compound, case, theory, remark, nuclear quadrupole coupling constant C_Q of ²H [MHz], electric field gradient asymmetry parameter
"a-InGaZnO₄ (low density, 4.75 g/cc)", "H atom (neighbours Ga at 1.60 Å (which has 3 O), Zn at 1.77 Å (3 O); nearest O at 2.76 and 2.77 Å) at an O vacancy holding one H (charge -1; as H on metal; the missing O was bonded to 1 Ga and 3 Zn; nearest metals Ga at 1.7 Å, Zn at 1.8 Å, Zn at 2.1 Å, Ga at 3.7 Å and In at 3.7 Å)", r2SCAN, "such values missed their lab check, which had only other elements; a learned potential made the glass; it may ionize in a larger cell; metals trap two of the electrons, and in HSE06 such forms are almost never as stable as charge +1", 0.075, 0.30